Simulation summary

gas-phase dissociative electron attachment e⁻ + Ta(NMe2)3 → Ta(NMe2)2⁻ + NMe2 | r²SCAN-D4//ωB97X-D3(BJ) (remark: not checked against measurements) | thermochemical threshold Eth(0 K): 3.50 eV
isolated neutral Ge–I atom pair, lowest electronic state found, head-on collision, by centre-of-mass energy | scalar-relativistic CCSD(T) (remark: not checked against measurements) | distance of closest approach at 1 eV: 1.940 Å | distance of closest approach at 3 eV: 1.857 Å | distance of closest approach at 10 eV: 1.680 Å | distance of closest approach at 30 eV: 1.447 Å | distance of closest approach at 100 eV: 1.152 Å | distance of closest approach at 300 eV: 0.905 Å
α-PbO2-type (TiO2)_16 cell with 2 × Nd_Ti and 1 × V_O, lowest arrangement found, stress-free | r²SCAN+rVV10 (remark: this method missed its lab check; the rutile cell is partly reconstructed; the rutile cell can't hold a distortion that may lower it; the α-PbO2-type cell is partly reconstructed; these methods wrongly put other TiO2 phases below rutile; the α-PbO2-type cell's phonons weren't tested) | total-energy difference (this phase minus rutile): -111.3 meV per formula unit
amorphous In-Ga oxide (In:Ga = 3:1), O atom (bonded to 2 In and 1 Ga; to 3 In and 1 Ga without the defect; 2.26 Å from the defect) at an O vacancy (charge 0; the missing O was bonded to 3 In and 1 Ga; nearest metals Ga at 1.5 Å, In at 1.8 Å, In at 2.4 Å, In at 3.3 Å and Ga at 3.3 Å) | DFT (r2SCAN) (remark: such values missed their lab check; a learned potential made the glass) | nuclear quadrupole coupling constant C_Q of ¹⁷O: 4.74 MHz | asymmetry parameter η of the electric field gradient tensor: 0.49
a free-standing (001) film of 6 cation layers cut from monoclinic (P21/c) HfO2, 2×1 cell, bare, doped with 1 La for Hf and 1 interstitial H per 53 Å² cell, dopants in the middle layers | r²SCAN+rVV10 (remark: not checked against measurements) | average ECN of La: 6.5 | average La bond length: 2.367 Å | mean net atomic charge of La from Bader analysis: 2.17 e | minimum La–H distance: 3.03 Å | change in bond vectors far from the dopant atoms (mean): 0.07 Å
free-standing (101) slab of tetragonal (P42/nmc) HfO2 with 5 cation layers, indexed on a 3.6 × 3.6 × 5.2 Å cell, with 3 HCl taken up on each face per 45 Å² cell | LDA on r²SCAN+rVV10 geometries (remark: not checked against measurements; it may have no barrier to the lower form; only metastable) | γ_surf (mean of both faces, relative to the crystal and free HCl at 0 K): -0.15 J/m² | relative energy (references: bulk monoclinic P21/c and free HCl, 0 K): 72.2 meV per cation | total-energy change on adsorption per HCl added to the pristine slab (negative if stabilizing): -1.515 eV
the gas-phase reaction HfCp2Cl2 + cyclo[CH2SiH2CH2SiH2] → Hf(CH2SiH2CH2SiH2Cl)Cp2Cl, second reactant: a molecular model of a carbosilane ring of two Si; surface modeled: a low-k organosilicate | transition-state theory with Eckart tunneling on ωB97M-V//ωB97X-D3(BJ) (remark: not checked against measurements; another of the model's groups binds in the highest saddle, which may lie too low) | log10(k∞/cm³ molecule⁻¹ s⁻¹) at 100 °C: -38.6 | log10(k∞/cm³ molecule⁻¹ s⁻¹) at 200 °C: -33.9 | log10(k∞/cm³ molecule⁻¹ s⁻¹) at 300 °C: -30.7 | log10(k∞/cm³ molecule⁻¹ s⁻¹) at 400 °C: -28.5
CH3CH(CH3)C(CH3)CH3* → CH3C(CH3)C(CH3)CH3* + H* step on ruthenium/silicon-terminated CsCl-type RuSi(110) | harmonic transition-state theory on optB88-vdW//rev-vdW-DF2 (remark: the same calculation in rev-vdW-DF2 missed its lab check on barriers) | decadic logarithm of the forward rate coefficient in s⁻¹ at 200 °C: 11.2 | decadic logarithm of the forward rate coefficient in s⁻¹ at 300 °C: 11.8 | decadic logarithm of the forward rate coefficient in s⁻¹ at 400 °C: 12.2 | log₁₀(k_−1/s⁻¹), reverse step, per site with θ = 1 for each reacting adsorbate, T = 300 °C: 12.2
NH3-induced splitting of the Si–N bond in a water-solvated silicon nitride cluster (Si(NH2)2(OH)-NHSiH3), 3 further explicit waters, etchant at 1 mol/L, associative path | LC-ωPBE-D3(BJ)/SMD//B3LYP-D4 (remark: this method missed its lab check; the change with temperature is unreliable; ωB97M-V's Si-N barriers are far below those from measured etch rates) | log10 of the Eyring rate constant per bond (s⁻¹) at 80 °C and 1 M etchant: -1.5
gaseous InFI, name: fluoroiodoindium | binary-encounter-Bethe (BEB) theory on Hartree-Fock orbitals with an ωB97M-V threshold (remark: not checked against measurements) | Maxwellian electron-impact ionization rate coefficient at Te = 2 eV: 4.2e-16 m³/s | Maxwellian electron-impact ionization rate coefficient at Te = 3 eV: 3e-15 m³/s | Maxwellian electron-impact ionization rate coefficient at Te = 5 eV: 1.7e-14 m³/s | Maxwellian electron-impact ionization rate coefficient at Te = 10 eV: 7.7e-14 m³/s
gas-phase reaction Sn(iPr)(NMe2)3 + H2O → Sn(iPr)(NMe2)2(OH) + HNMe2 | transition-state theory on CCSD(T)//PBE0-D3(BJ) (remark: not checked against measurements; the reactants first form a complex; the barrier from the reactants' complex may be much higher) | decadic logarithm of the rate per molecule (s⁻¹) at T = 200 °C with 100 Pa of the co-reactant: 1.4 | decadic logarithm of the rate per molecule (s⁻¹) at T = 300 °C with 100 Pa of the co-reactant: 1.6 | decadic logarithm of the rate per molecule (s⁻¹) at T = 400 °C with 100 Pa of the co-reactant: 1.7
initially bare Ru(0001), after adsorbing 15.9 Cl per nm², reaction 1/2 Cl2(g) → Cl(surface), 0.76 nm² cell | r²SCAN+rVV10 (remark: this method missed its lab check; a rebuilt layer, which a real surface needn't reach) | mean differential reaction energy over the range from zero to this coverage: -1.60 eV | mean differential reaction energy over the coverage step from 11.9 per nm² to this coverage: -0.25 eV
the gas-phase reaction VF → V + F | CCSD(T)//PBE0-D3(BJ) (remark: a ground state's spin is unsure; a large T1 diagnostic; the program warned about an electronic state) | DH_298 (bond dissociation enthalpy): 530.3 kJ mol⁻¹
O-site-doped In2O3 (Ia-3) with [Cl]/([Cl] + [O]) = 2.08% (9.5×10²⁰ cm⁻³), periodic array of neutral dopants, at the undoped r2SCAN lattice, no spin-orbit coupling | HSE06 on r²SCAN geometries (remark: this method missed its lab check) | Burstein–Moss shift ΔEBM (undoped host, rigid bands, same electron concentration): 1.213 eV | optical effective mass for the same electron doping modeled by a rigid Fermi-level shift in the undoped host: 0.375 mₑ | unscreened free-carrier plasma energy from rigid filling of the undoped host's conduction bands to the same electron concentration: 1.87 eV
Ni(111) with an adatom, reaction Ni(PF3)* + PF3(g) → Ni(PF3)2* at the added Ni atom (originally bonded to 3 Ni), 1.30 nm² cell | r²SCAN+rVV10 (remark: not checked against measurements; a state may be metastable) | reaction energy of ligand uptake: -1.86 eV
ligand-exchange equilibrium [Ge(OH)4] + C4H6O6 ⇌ [Ge(C4H4O6)(OH)2(H2O)] + H2O in water, ligand, in any protonation state: L-tartrate | PBE0-D3(BJ)/SMD//B3LYP-D4 with 12 explicit outer waters (remark: not checked against measurements, and ωB97M-V/SMD's mean absolute error on binding constants is 1.8 log units) | common logarithm of the reaction equilibrium constant at 25 °C: 3.3
ZrN (Fm-3m), chlorine atoms randomly occupying nitrogen lattice sites, 2.9 per 100 lattice sites, or 6% of the N sites | DFT (PBEsol) | d_min(Cl–Cl): 2.95 Å | shortest Cl–N distance: 3.08 Å | shortest Cl–Zr distance: 2.41 Å | d_min(N–N): 3.07 Å | shortest N–Zr distance: 2.08 Å | d_min(Zr–Zr): 2.89 Å
Si(111), with one H on each top Si atom, surface Si atom (bonded to 3 Si, and to O of the adsorbate; level with the adsorbate-free surface's top heavy atom) beside reacted hexafluoroacetylacetone (enol) (turned into C5H3F6O2 (with H from the slab, on Si)), coverage 0.87 per nm² | r²SCAN ΔSCF on r²SCAN+rVV10 geometries (remark: its lab check passed, but had no case like this; other products may be lower) | Si 2p3/2 core-level binding energy (CLBE, from the surface's pre-adsorption vacuum level, aligned to one measured peak): 104.94 eV | ΔEB(Si 2p3/2) relative to the substrate line: 0.95 eV | initial-state term of ΔEB(Si 2p3/2) relative to the substrate line: 0.64 eV | relaxation contribution to the Si 2p3/2 chemical shift with respect to the substrate peak: 0.31 eV
reaction CClI2(g) + e⁻ → CI2⁺(g) + Cl⁻(g) + e⁻ | r²SCAN-D4//ωB97X-D3(BJ) (remark: not checked against measurements) | thermochemical threshold Eth(0 K): 7.59 eV
aqueous conversion of [Sb(C5H7O2)(OH)2] (seesaw, singlet, ligand bound by 2 carbonyl O) to [Sb(C5H8O2)(OH)3] (seesaw, singlet, ligand bound by 1 carbonyl O, protonated at carbonyl O), balanced by liquid water; ligand, in any protonation state: acetylacetonate | LC-ωPBE-D3(BJ)/SMD//B3LYP-D4 with no outer waters (remark: not checked against measurements) | Gibbs energy change under standard-state conditions at 25 °C: 13.6 kJ mol⁻¹
In-Ga-Zn oxide (amorphous, 5:1:6 metal atomic ratio), Zn atom (bonded to 3 O; to 4 O without the defect; 3.64 Å from the defect) at interstitial H (charge -1; as H on metal; nearest metals Zn at 1.7 Å, In at 2.0 Å, In at 2.8 Å, In at 3.0 Å and Zn at 3.1 Å) | HSE06 on r²SCAN geometries (remark: such values missed their lab check; a learned potential made the glass; usually not the lowest form at this charge) | ⁶⁷Zn quadrupolar coupling constant C_Q: 45.1 MHz
gaseous TaH2Cl3, name: trichlorodihydridotantalum | binary-encounter-Bethe (BEB) theory on Hartree-Fock orbitals with an ωB97M-V threshold (remark: not checked against measurements; Hartree-Fock's electronic state may differ from DFT's) | Maxwellian electron-impact ionization rate coefficient at Te = 2 eV: 1.8e-16 m³/s | Maxwellian electron-impact ionization rate coefficient at Te = 3 eV: 2e-15 m³/s | Maxwellian electron-impact ionization rate coefficient at Te = 5 eV: 1.6e-14 m³/s | Maxwellian electron-impact ionization rate coefficient at Te = 10 eV: 9.1e-14 m³/s
isolated neutral Li–Sb atom pair, lowest electronic state found, classical scattering by the repulsive part of the potential, by centre-of-mass energy | scalar-relativistic r²SCAN (remark: not checked against measurements) | elastic momentum-transfer cross section Qm at 100 eV: 2.23 Å² | elastic momentum-transfer cross section Qm at 300 eV: 1.18 Å² | elastic momentum-transfer cross section Qm at 1000 eV: 0.490 Å² | elastic momentum-transfer cross section Qm at 3000 eV: 0.196 Å²
bilayer of a-Al2O3 on top of a-InGa3Zn2O8, O atom (bonded to 3 Al at 1.78 to 1.95 Å and 1 Zn at 2.01 Å; 1.1 Å into the amorphous Al2O3 from the interface) in a stack | r²SCAN ΔSCF on HSE06 geometries (remark: atoms' shifts narrowly missed their lab check; one small model of the interface; includes this model's interface dipole) | O 1s CLS vs. mean BE inside a-InGa3Zn2O8: 0.65 eV